Computed values

gaseous WOCl, name: chlorooxotungsten
functional: ωB97M-V//ωB97X-D3(BJ)
remark: not checked against measurements
first vertical ionization energy: 9.11 eV
adiabatic ionization energy: 8.53 eV
vertical first electron affinity: 1.88 eV

amorphous In-Ga-Zn-O (In:Ga:Zn = 2:1:3), O atom (bonded to 1 In, 1 Ga and 1 Zn; 3.57 Å from the defect) at an O vacancy (charge +2; the missing O was bonded to 2 In and 2 Zn; nearest metals Zn at 2.5 Å, Zn at 2.5 Å, In at 2.5 Å, In at 3.0 Å and Zn at 3.1 Å)
functional: LAK on r²SCAN geometries
remark: such values missed their lab check; a learned potential made the glass
electric quadrupole coupling constant C_Q of the O-17 nucleus: 4.49 MHz

cubic ruthenium aluminide (RuAl) (Pm-3m), off-stoichiometric, +0.2 at.% Al
functional: PBEsol + dilute-defect thermodynamics
remark: the same calculation in r2SCAN missed its lab check on diffusion in compounds; a lower path may exist; uses lower magnetic states in which it wasn't relaxed
Q_eff for diffusion via divacancies at 300 °C, E_f + E_m: 6.14 eV
Q_eff (300 °C, Al interstitial, formation + migration): 5.25 eV

amorphous WO3 with 4.1 OH per nm² (a model of tungsten's native oxide), reaction O-H* + MoO2Cl2 → O-MoO2Cl* + HCl, 1.46 nm² cell, gas at 10 Pa
functional: transition-state theory on optB88-vdW//r²SCAN+rVV10
remark: r2SCAN+rVV10 missed its lab check on sticking probabilities; a lower path may exist; one patch of a glass that a learned potential made; other bonds change too
Arrhenius activation energy at 250 °C, relative to the adsorbed state: 0.39 eV
log10(k/s⁻¹) from the adsorbed state at 250 °C: 8.3
lg(k_rev/s⁻¹), T = 250 °C: 10.6
lg of the reactive collision probability at the surface at 250 °C: -2.4

gas-phase reaction Zr(OMe)4(SMe2) → Zr(OMe)4 + Me2S
functional: PBE0-D3(BJ)
remark: not checked against measurements
BDE at 298 K: 39.1 kJ mol⁻¹
ΔrS(298 K, 1 bar): 154 J/(mol K)

amorphous Al2O3 with 7.2 OH per nm², reaction OH* + aniline → NHPh* + H2O, 1.11 nm² cell, gas at 10 Pa
functional: transition-state theory on HSE06-D3(BJ)//r²SCAN+rVV10
remark: r2SCAN+rVV10 missed its lab check on sticking probabilities; one patch of a glass that a learned potential made; the slab has a lower form
Arrhenius activation energy at 250 °C, relative to the adsorbed state: 1.47 eV
log10(k/s⁻¹) from the adsorbed state at 250 °C: -1.6
lg(k_rev/s⁻¹), T = 250 °C: 7.7
lg of the reactive collision probability at the surface at 250 °C: -6.4

Ge-Ge bond oxidation by aqueous H2O2 in wet etching of germanium (modeled as a GeH2(GeH3)-GeH3 cluster), one-step oxidation pathway at c_etchant = 1 M, model with 3 additional explicit H₂O
functional: DLPNO-CCSD(T)/CBS//B3LYP-D4 plus ωB97M-V/SMD solvation
remark: this method missed its lab check; B3LYP-D4 and ωB97M-V disagree, so the saddle may be misplaced; ωB97M-V's barriers for Ge and SiGe are far above those from measured etch rates
Gibbs free energy of activation ΔG‡ at 25 °C for the greatest climb from the reactants or any previously reached minimum: 159.8 kJ mol⁻¹
log₁₀(k_TST/s⁻¹) per bond (25 °C, [etchant] = 1 M): -15.2

ZrTiTe4 (P2/m), r2SCAN structure, axes b < c < a
functional: LAK + Boltzmann transport with a constant relaxation time
remark: the same calculation in r2SCAN missed its lab check on Hall coefficients for a constant mean free path; without dispersion, so weakly bound layers or chains may lie too far apart; so anisotropic that a polycrystal's value can lie far from the mean
directional mean of the ordinary Hall coefficient for ω_cτ ≪ 1 at 295 K (R_H < 0 for electrons): -2.18 ×10⁻¹⁰ m³/C

single N-for-O substitution in an amorphous oxide with cation composition In:Ga:Zn = 4:1:1, 3-fold O site, pre-defect bonds to In of 2.07/2.10/2.23 Å
functional: DD-PBE0
remark: a learned potential made the glass; not checked against measurements, and a related check on crystals missed; a single hole may be bound too weakly; one site in one model
effective correlation energy U: -0.51 eV

Ruddlesden-Popper Sr2TiO4, (001) film at -2% biaxial strain, space group I4/mmm, the ideal Ruddlesden-Popper cell's axes a ≤ b
functional: PBEsol
remark: not checked against measurements
unit cell parameter a: 3.795 Å
b lattice parameter: 3.795 Å
unit cell parameter c: 12.670 Å
cell volume divided by the number of formula units: 91.22 Å³
average bond angle at the anions bridging octahedra: 180.0 deg

gaseous InH2(NMe2), name: (dimethylamido)dihydridoindium
functional: ωB97X-D3(BJ)
zero-point energy correction: 2.565 eV

monoclinic gallia, hydrogen interstitial neighboring the oxygen vacancy, charge +1, at a 3-fold site of O, Cs symmetry, local vibrational mode: the only one, mainly a stretch of Ga-H
functional: r²SCAN
remark: the H fills the vacancy
fraction of the mode's kinetic energy localized on the defect's H atom: 0.99